We ran HSE06 on RbTlBr3 [R-3] and found that its calculated width of the largest electronic gap close to E<sub>F</sub> is 1.791 eV and its calculated energy gap between occupied and unoccupied states is 1.569 eV. When NaLuRuH<sub>6</sub> [F-43m] is calculated with BLYP, the calculated width of the largest electronic gap close to E<sub>F</sub> is 2.694 eV and the calculated energy gap between occupied and unoccupied states is 2.694 eV. We ran B3LYP on a neutral oxygen interstitial defect in Na<sub>2</sub>PdH<sub>4</sub> [I4/mmm] (periodic cell with 28 atoms) and found that its calculated width of the largest electronic gap close to E<sub>F</sub> is 3.941 eV and its calculated energy gap between occupied and unoccupied states is 3.941 eV. We ran MS1 on In<sub>2</sub>AlP<sub>3</sub> [C222] and found that its calculated width of the largest electronic gap close to E<sub>F</sub> is 1.935 eV and its calculated energy gap between occupied and unoccupied states is 1.935 eV.